[optB88-vdW] Al5GaSb2As4 [No. 156] (remark: doubtful: it includes the strain energy of another functional's geometry): E_mix (ref. Ga3SbAs2 and Al3SbAs2, both P3m1) = 9.726 meV/atom
[r2SCAN+D3(BJ)] Al3Ga3Sb2As4 [P3m1] (remark: doubtful: it includes the strain energy of another functional's geometry): E_mix (ref. Ga3SbAs2 and Al3SbAs2, both P3m1) = 3.443 meV/atom